First-principles data

Sr3Zn6Sn5 [#59] by r2SCAN → states at the Fermi level 0.35 per eV per atom
Au13Ga5 [#6] by r2SCAN → states at the Fermi level 0.23 per eV per atom
Sr3Ca5Mn4Fe4O24 [#8] by r2SCAN+U → states at the Fermi level 0.10 per eV per atom
Zr3Ru2Si4 [C2/m] by r2SCAN → states at the Fermi level 0.43 per eV per atom
Ba2Pd6SnGe [#12] by r2SCAN → states at the Fermi level 0.42 per eV per atom
SrCa2Pd [Pnma] by r2SCAN → states at the Fermi level 0.53 per eV per atom
Mg4NiPt3 [#139] by r2SCAN → states at the Fermi level 0.35 per eV per atom
Zr5Sb4 [#193] by r2SCAN → states at the Fermi level 0.70 per eV per atom